Simulation summary

Compound, Case, Method, Remark, Ionization rate constant Kiz for Maxwellian electrons at Te = 2 eV [m³/s], Ionization rate constant Kiz for Maxwellian electrons at Te = 3 eV [m³/s], Ionization rate constant Kiz for Maxwellian electrons at Te = 5 eV [m³/s], Ionization rate constant Kiz for Maxwellian electrons at Te = 10 eV [m³/s]
gaseous NbOBr3, name: tribromooxoniobium, binary-encounter-Bethe (BEB) theory on G0W0 levels//ωB97X-D3(BJ), not checked against measurements, 4e-16, 3.8e-15, 2.6e-14, 1.3e-13
gaseous SiF3(dmp), name: (3-dimethylaminopropyl)trifluorosilane, binary-encounter-Bethe (BEB) theory on G0W0 levels//ωB97X-D3(BJ), not checked against measurements, 2.1e-16, 2.3e-15, 1.9e-14, 1.2e-13
gaseous SnBr3I, name: tribromoiodotin, binary-encounter-Bethe (BEB) theory on G0W0 levels//ωB97X-D3(BJ), not checked against measurements, 7.1e-16, 6e-15, 3.8e-14, 1.8e-13
gaseous SbMe2Ph, name: dimethyl(phenyl)antimony, binary-encounter-Bethe (BEB) theory on Hartree-Fock orbitals with an ωB97M-V threshold, not checked against measurements, 1.1e-15, 7e-15, 3.8e-14, 1.8e-13
gaseous GeH3(hmds), name: (bis(trimethylsilyl)amino)germane, binary-encounter-Bethe (BEB) theory on G0W0 levels//ωB97X-D3(BJ), not checked against measurements, 7.4e-16, 6.5e-15, 4.5e-14, 2.4e-13
gaseous TaFCl4, name: tetrachlorofluorotantalum, binary-encounter-Bethe (BEB) theory on G0W0 levels//ωB97X-D3(BJ), not checked against measurements, 2.3e-16, 2.6e-15, 2e-14, 1.2e-13
gaseous BMe2(dmp), name: (3-dimethylaminopropyl)dimethylborane, binary-encounter-Bethe (BEB) theory on G0W0 levels//ωB97X-D3(BJ), not checked against measurements, 5.9e-16, 5e-15, 3.4e-14, 1.8e-13
gaseous TaCl(NMe2), name: chloro(dimethylamido)tantalum, binary-encounter-Bethe (BEB) theory on G0W0 levels//ωB97X-D3(BJ), not checked against measurements; a ground state's spin is unsure; spin-contaminated, 1.9e-15, 9.2e-15, 4e-14, 1.6e-13